Simulation summary

Formula & Symmetry & Functional & Absorption of a small sphere in water (400 to 700 nm) [μm²/μm³] & Absorption of a small sphere in water (700 to 1350 nm) [μm²/μm³] \\
\hline
Cu$_2$Ni$_3$Ge & Cmmm & r²SCAN & 19 & 4.4 \\
Ru$_4$NbSc$_3$ & I4/mmm & r²SCAN & 10 & 6.2 \\
C40 TaSi$_2$ & P6$_4$22 & r²SCAN & 6.5 & 3.4 \\
AgNiCa$_2$ & Amm2 & r²SCAN & 24 & 6.6 \\
AlTaGe & Fdd2 & r²SCAN & 11 & 5.0 \\
AlCuPd$_2$ & Fm$\bar{3}$m & r²SCAN & 29 & 5.1 \\
Zn$_5$Pd$_2$Y$_4$ & P2/m & r²SCAN & 25 & 5.0 \\
Zn$_8$AuMg$_3$ & R3m & r²SCAN & 7.0 & 2.5 \\
Mg4Pd2Zn & P4/mmm & r²SCAN & 21 & 2.1 \\
AgPt$_{14}$Sb & Cmmm & r²SCAN & 15 & 2.2 \\
Ga$_3$CuLa$_2$ & P$\bar{6}$m2 & r²SCAN & 19 & 6.6 \\
CdRh$_3$Lu$_2$ & P$\bar{3}$m1 & r²SCAN & 21 & 4.5 \\
Al$_3$RhNi$_2$ & P4/mmm & r²SCAN & 24 & 6.4 \\
InZn$_5$Sr$_6$ & Cmmm & r²SCAN & 35 & 7.4 \\
AlGaCuNb & Pmmm & r²SCAN & 11 & 7.4 \\
Sn$_6$Ru$_4$Sr & I$\bar{4}$2m & r²SCAN & 8.8 & 4.3 \\
Mo$_3$W & Cmcm & r²SCAN & 9.2 & 4.8 \\
CoAl2 & Fddd & r²SCAN & 13 & 7.7 \\
AcNiSi3 & I4mm & r²SCAN & 11 & 4.6 \\
RhNi$_2$Ca$_4$C$_5$ & C2/m & r²SCAN & 17 & 4.6 \\
HfZr2TiN & P4/mmm & r²SCAN & 16 & 5.5 \\
Pd$_3$YB & P4mm & r²SCAN & 16 & 4.1 \\
Zn$_7$AgSr$_2$ & P$\bar{4}$m2 & r²SCAN & 24 & 3.4 \\
SnPt$_3$Y & I4mm & r²SCAN & 16 & 5.0 \\